Simulation summary

Calculations on Fe3Ni2 (100) (space group C2/m, #12) (5.7-Å-thick slab) with PBEsol yield a DOS within ~0.2 eV of E_F of 1.109 states/eV per atom, an electron spin polarization in an energy window around E_F of -58.55 % and a maximum local spin moment of 2.666 μ_B. Calculations on ordered Ga0.5Al0.5N (110) (space group P4/mmm, #123) (6.2-Å-thick slab) with rSCAN yield an electron affinity of 3.54 eV.